When SrAl2O4 (strontium aluminate) (Pnma) (using the CaAl2O4 cell parameters) is calculated with GGA-PBEsol (remark: without LO-TO splitting), the highest zone-center phonon is 796 cm-1.
When Zr2NTe (P63/mmc) is calculated with GGA-PBEsol (remark: without LO-TO splitting), the highest zone-center phonon is 491 cm-1.
When NaBeAs (P4/nmm) is calculated with r2SCAN+D3(BJ)-ATM, the highest zone-centre vibration of the computed cell is 548.3 cm⁻¹.
We ran r2SCAN+D4+SOC on FrRbAg2TeSe (C2/m) (remark: doubtful: it includes the strain energy of another functional's geometry) and found that its formation energy is -0.74 eV/atom.
We ran PET-MAD-S 1.6 (machine-learned potential) on Cs4AuCuAs2 (C2/m) (ε_[100] = +0.75%, uniaxial) and found that its volume is 36.1 Å³/atom.
We ran HSE06 hybrid DFT on Hf2IrPd (Fm-3m) (using the Hf2MnPd cell parameters) and found that its theoretical band gap is 0.00 eV.
When RuCoPbO6 (P312) (under 8 GPa pressure) is calculated with r2SCAN meta-GGA, the change in volume is -10.58 %.
We ran r2SCAN meta-GGA on In5AsSb4 (I-4m2) and found that its formation energy is -0.26 eV/atom.
We ran r2SCAN+D3(BJ) on ordered AlAs0.25P0.75 (P3m1) and found that its electron effective mass is 0.33 m_e.
We ran HSE06 hybrid DFT on RhPt2Cu (Pmmm) and found that its formation energy is -0.09 eV/atom.
We ran r2SCAN+D3(BJ) on ZrSn2S2Se4 (C2/m) (under 1 GPa pressure) and found that its longest distance from Zr to its first shell of neighbours is 2.728 Å and its change in volume is -3.299 %.
We ran MACE-MPA-0 (machine-learned potential) on CaMg2Ni2 (I4/mmm) (remark: without LO-TO splitting) and found that its highest zone-center phonon is 281 cm-1.
We ran GGA-PBEsol on Co4NbV3 (I4/mmm) and found that its density of states within about 0.2 eV of the Fermi level is 1.118 states/eV per atom.
We ran rVV10 on Hf2SnS5Se (P3m1) and found that its electron effective mass is 0.55 m_e.
When TiZn2Al (P4/mmm) is calculated with HSE06 hybrid DFT, the elastic constant C13 is 66.21 GPa, the elastic constant C33 is 184.7 GPa, the elastic constant C44 is 87.65 GPa, the Poisson's ratio (Hill average) is 0.214, the longitudinal speed of sound in a polycrystal is 6.112 km/s and the transverse speed of sound in a polycrystal is 3.688 km/s.
We ran rSCAN on ordered Sc0.25In0.25Al0.5N (P-4m2) and found that its volume is 12.5 Å³/atom.